Computed values

When unstrained MgCu2SnS4 (I-42m) is measured, the band gap is 1.6 eV. We ran HSE06 on MgCu2SnS4 (P-42m) (on the lattice of MgCu2SnSe4) and found that its theoretical smallest direct gap is 0.949 eV.
We ran PET-MAD-S 1.6 (machine-learned potential) on Pt4Al3GaGe4 (P-43m) and found that its transverse speed of sound in a polycrystal is 1.594 km/s and its elastic Debye temperature is 207.4 K.
When Ba4HIN2 (R-3m) (+2.25% uniaxial strain along [0001]) is calculated with r2SCAN, the lattice constant a is 4.096 Å, the lattice constant c is 46.68 Å, the density is 5.180 g/cm³, the mean distance to the nearest neighbour is 2.941 Å, the shortest distance from I to its first shell of neighbours is 3.672 Å and the longest distance from I to its first shell of neighbours is 3.672 Å.
When Al2As3B5P4 (R3m) is calculated with r2SCAN, the density is 3.640 g/cm³, the mean distance to the nearest neighbour is 2.059 Å, the lattice constant a is 3.442 Å, the lattice constant c is 60.90 Å and the mean distance from the B site to its 4 nearest neighbours is 2.070 Å.
We ran PET-MAD-S 1.6 (machine-learned potential) on Ta2TiSi2C5 (P3m1) and found that its lowest optical phonon at the zone centre (negative if imaginary) is 76.81 cm⁻¹.
We ran PBEsol on IrLiS2 (P6_3/mmc) and found that its volume is 16.5 Å³ per atom.
When Al3As2P (P3m1) (+2% uniaxial strain along [1-100]) is calculated with r2SCAN, the volume is 22.3 Å³ per atom.
When CdMg2Se4Zn (Cm) (+1% biaxial strain in the (010) plane) is calculated with PBEsol, the energy relative to the unstrained cell is 1.359 meV/atom and the mean in-plane stress, positive in tension is 0.850 GPa.
When GaZn5 (P-6m2) is calculated with HSE12s, the density of states within about 0.2 eV of the Fermi level is 0.196 states/eV per atom.
We ran r2SCAN+rVV10 on Ge2NiF6 (P-3) (remark: doubtful) and found that its lowest optical phonon at the zone centre (negative if imaginary) is 56.27 cm⁻¹.
We ran r2SCAN on TiNbZn2 (P4/mmm) and found that its resistivity at 300 K is 18.6 μΩ cm.
We ran PET-MAD-S 1.6 (machine-learned potential) on GeZn2 (Fm-3m) and found that its formation energy is 0.06 eV per atom.
When O8PbS2Sr (P-3m1) (on the lattice of SrCaS2O8) is calculated with PBEsol (remark: without LO-TO splitting), the highest zone-center phonon frequency is 1190 cm⁻¹.
When Ga2S5 (I4/m) is calculated with PBEsol (remark: without LO-TO splitting), the highest zone-center phonon frequency is 416 cm⁻¹.
When FeMn3Ni2 (P4/mmm) (-1.5% biaxial strain in the (110) plane) is calculated with vdW-DF-cx (remark: doubtful: the cells may be in different spin or electronic states, so their differences needn't come from the stated change), the density of states within about 0.2 eV of the Fermi level is 0.901 states/eV per atom, the spin polarisation near the Fermi level is 18.28 % and the largest spin moment on one atom is 3.350 μB.
When Br2CaClCs (Cmmm) is calculated with HSE06, the theoretical band gap is 5.91 eV.
We ran HISS on ZrPtCuAl (F-43m) and found that its lowest optical phonon at the zone centre (negative if imaginary) is 91.78 cm⁻¹.
In experiments on NO3Tl (Pnma), the static permittivity is 16.5 (at 400 MHz). When NO3Tl (R3m) is calculated with PBEsol, the static dielectric constant is 10.5.
We ran r2SCAN on YCoC2 (Amm2) and found that its bulk modulus is 179 GPa.
We ran MACE-MPA-0 (machine-learned potential) on Ni2Si2Yb (I4/mmm) (+1.5% biaxial strain in the (100) plane, other dimensions held) (remark: without LO-TO splitting) and found that its highest zone-center phonon frequency is 328 cm⁻¹.
When BrHSeTl2 (P2_1/m) is calculated with r2SCAN, the formation energy is -0.56 eV per atom.
When ZnIn2SnO6 (R-3) is calculated with PET-OMat-S+D3(BJ) (machine-learned potential), the lowest optical phonon at the zone centre (negative if imaginary) is 103.5 cm⁻¹, the mean lattice thermal conductivity at 300 K is 3.938 W/(m K), the lattice thermal conductivity across the c axis at 300 K is 3.923 W/(m K), the lattice thermal conductivity along the c axis at 300 K is 3.970 W/(m K) and the mean lattice thermal conductivity at 300 K with a single isotope of each element is 3.951 W/(m K).
We ran r2SCAN on PbSeTe4Zn4 (I4/mmm) (remark: without LO-TO splitting) and found that its highest zone-center phonon frequency is 150 cm⁻¹.
We ran r2SCAN on AsCuIn2Se2 (I-4m2) (-3% biaxial strain in the (001) plane) and found that its lattice constant a is 4.085 Å, its lattice constant c is 18.17 Å, its density is 5.761 g/cm³, its mean distance to the nearest neighbour is 2.510 Å, its shortest distance from In to its first shell of neighbours is 2.600 Å and its longest distance from In to its first shell of neighbours is 2.618 Å.